According to BEEF-vdW + harmonic transition-state theory on rescaled rev-vdW-DF2 geometries and vibrations, inward diffusion of O at the Si-terminated MnP-type RhSi(011) surface (axes b < a < c, 1.3 O atoms/nm², from its most stable site on the surface to that up to 2.15 Å deep) (remark: not checked against measurements) has a log₁₀(k/s⁻¹) at 200 °C of -15.9, a log₁₀(k/s⁻¹) at 300 °C of -10.9 and a log₁₀(k/s⁻¹) at 400 °C of -7.4.